Simulation summary

ordered AlSe0.5S0.5 (R3m), sheet, 2-layer slab
functional: optB88-vdW
remark: doubtful
ionization potential (IP): 5.98 eV

MnP-type NiSi (Pnma)
functional: r²SCAN
average DOS within approximately ±0.2 eV of the Fermi level: 0.263 states/eV per atom

Cs2TiBrCl5 (I4mm)
functional: LDA
calculated electronic band gap: 1.71 eV

BaPd2PAs (P4/mmm)
functional: revPBE
remark: doubtful: it includes the strain energy of another functional's geometry
ΔHf: -0.77 eV/atom